Computed values

We ran r²SCAN on Ga5Ni2Y4 [P2/m] and found that its colour CIELAB (L*) is 79, its colour CIELAB (a*) is 2, its colour CIELAB (b*) is 6 and its colour CIELAB (C*) is 6.
When BrCl5I [C2] is calculated with r²SCAN+rVV10, the calculated least direct gap is 1.18 eV and the calculated band gap with spin-orbit coupling is 1.02 eV.
We ran r²SCAN on CuGa3Zr2 [P63/mmc] and found that its mean Bader basin volume (Zr) is 16.2 Å³, its mean Bader basin volume (Cu) is 15.0 Å³ and its mean Bader basin volume (Ga) is 17.1 Å³.
When AlCa2In8 [P4/mmm] is calculated with r²SCAN, the interband ε2 (0.5 eV) is 161, the interband ε2 (0.75 eV) is 81, the interband ε2 (1 eV) is 50, the interband ε2 (1.25 eV) is 36, the interband ε2 (1.5 eV) is 30 and the interband ε2 (2 eV) is 17.
We ran r²SCAN on W5RhIr4 [P4/mmm] and found that its mean Bader basin volume (W) is 13.3 Å³, its mean Bader basin volume (Rh) is 15.4 Å³ and its mean Bader basin volume (Ir) is 16.6 Å³.
When In4Rh2Y3 [P-6] is calculated with r²SCAN, the shear modulus is 37.7 GPa, the Young's modulus is 98.9 GPa, the Poisson ratio is 0.31, the density is 7.67 g/cm³, the hydrostatic bulk modulus is 88.5 GPa and the universal anisotropy index is 1.1.
When GePt2Sr2 [Fdd2] is calculated with r²SCAN, the mean Bader charge (Sr) is 1.36 e, the mean Bader charge (Pt) is -1.25 e and the mean Bader charge (Ge) is -0.23 e.
We ran r²SCAN on Ga8PdZr2 [P4/mmm] and found that its states at the Fermi level is 0.27 per eV per atom.
We ran r²SCAN+U on Ag6CuF8 [C2/m] and found that its mean Bader charge (Ag) is 0.76 e, its mean Bader charge (Cu) is 1.39 e and its mean Bader charge (F) is -0.74 e.
When CrMg14O16V [Pmmm] is calculated with r²SCAN+U, the field gradient Vzz (Cr) is 10.4 ×10²¹ V/m², the field gradient's asymmetry (Cr) is 0.92, the quadrupole coupling size (Cr) is 37.8 MHz, the highest NQR line (Cr) is 21.4 MHz, the field gradient Vzz (V) is -2.61 ×10²¹ V/m² and the field gradient's asymmetry (V) is 0.70.
We ran r²SCAN on S3Ti2 [Cc] (remark: metallic, and in good metals electrons carry most of the heat) and found that its bulk over shear modulus is 1.35, its longitudinal sound speed is 6.66 km/s, its transverse sound speed is 4.07 km/s, its mean sound speed is 4.50 km/s, its Debye temperature is 515 K and its minimum lattice thermal conductivity is 1.2 W/(m K).
We ran r²SCAN on C3Cr2Si3V4 [C2/c] and found that its mean Bader charge (V) is 1.25 e, its mean Bader charge (Cr) is 0.92 e, its mean Bader charge (Si) is -0.66 e and its mean Bader charge (C) is -1.63 e.